DFT results

N12 gives Ti substituting for Ga in Heusler Co2MnGa (Fm-3m) (1 in 8) a density of states N(E) averaged over approximately E<sub>F</sub> ± 0.4 eV of 0.611 states/eV per atom, an electron spin polarization in an energy window around E<sub>F</sub> of 63.06 %, a net spin magnetization integrated over the cell of 33.06 μ_B and a maximum local spin moment of 2.726 μ_B. r2SCAN+SOC predicts that a neutral Ga interstitial (Ga<sub>i</sub>) in tetragonal Sr<sub>2</sub>Ag<sub>3</sub>GaAl<sub>4</sub> (P-4m2) (30-atom supercell) has a density of states N(E) averaged over approximately E<sub>F</sub> ± 0.4 eV of 0.380 states/eV per atom. HSE06 predicts that Ga at the In position (Ga<sub>In</sub>) in cubic Mg<sub>7</sub>In (Fm-3m) (site fraction 1/8) (remark: doubtful) has a density of states N(E) averaged over approximately E<sub>F</sub> ± 0.4 eV of 0.359 states/eV per atom. vdW-DF-C09 gives Nb at the W position (Nb<sub>W</sub>) in orthorhombic CrWN<sub>2</sub> (Pmm2) (doped with 12.5% Nb, biaxially strained by -1.6% in the (001) plane ({10-10} in parent hexagonal indices)) a density of states N(E) averaged over approximately E<sub>F</sub> ± 0.4 eV of 0.583 states/eV per atom. HSE06 gives neutral antisite Fe on the La sublattice (Fe<sub>La</sub>) in rhombohedral La<sub>2</sub>FePdO<sub>6</sub> (R-3) (30-atom supercell) (remark: not the ground state) a density of states N(E) averaged over approximately E<sub>F</sub> ± 0.4 eV of 0.088 states/eV per atom, an electron spin polarization in an energy window around E<sub>F</sub> of -98.07 %, a net spin magnetization integrated over the cell of 17 μ_B and a maximum local spin moment of 4.097 μ_B. r2SCAN-L predicts that a neutral vacancy on the Ge sublattice (V<sub>Ge</sub>) (next to 3 Ni and 6 Ta) in hexagonal TaNiGe (P-62m) (27-atom supercell) has a density of states N(E) averaged over approximately E<sub>F</sub> ± 0.4 eV of 0.706 states/eV per atom. HSE06 predicts that monoclinic FeRu<sub>3</sub>P<sub>4</sub> (C2) has a density of states N(E) averaged over approximately E<sub>F</sub> ± 0.4 eV of 0.157 states/eV per atom and a maximum zone-centre vibrational frequency of the computational cell of 460.3 cm⁻¹. HSE06 gives neutral antisite Hf on the Mg sublattice (Hf<sub>Mg</sub>) (site 2 of 2) in tetragonal Mg<sub>3</sub>HfZr<sub>12</sub> (P4/mmm) (32-atom supercell) a density of states N(E) averaged over approximately E<sub>F</sub> ± 0.4 eV of 0.907 states/eV per atom. HSEsol gives neutral antisite Nb on the Ge sublattice (Nb<sub>Ge</sub>) in hexagonal Ti<sub>3</sub>Nb<sub>2</sub>Ge<sub>3</sub> (P6<sub>3</sub>/mcm) (32-atom supercell) a density of states N(E) averaged over approximately E<sub>F</sub> ± 0.4 eV of 0.508 states/eV per atom. WC gives In at the Ge position (In<sub>Ge</sub>) (site 3 of 3) in orthorhombic Sr<sub>2</sub>Pt<sub>3</sub>AgGe<sub>4</sub> (C222) (site fraction 1/12) a density of states N(E) averaged over approximately E<sub>F</sub> ± 0.4 eV of 0.456 states/eV per atom. HSE12s predicts that SrAgIn (P31m) has a density of states N(E) averaged over approximately E<sub>F</sub> ± 0.4 eV of 0.518 states/eV per atom. mBEEF predicts that tetragonal TiAlPt<sub>10</sub>P<sub>2</sub> (I4/mmm) has a density of states N(E) averaged over approximately E<sub>F</sub> ± 0.4 eV of 0.391 states/eV per atom and an alloy formation enthalpy from the P4/mmm parent compounds TiPt<sub>5</sub>P and AlPt<sub>5</sub>P of 1.276 meV/atom.